DFT results

Compound  System  Method  Remark  Energy of the bulk phase the film was cut from, relative to bulk wurtzite (P63mc) [meV per cation]
a free-standing (110) film of 10 cation layers cut from rock salt (Fm-3m) GaN  2×2 cell, with 3 H2O taken up on each face per 50 Å² cell  one-shot HSE06 on r²SCAN+rVV10 orbitals and geometries  not checked against measurements  971.7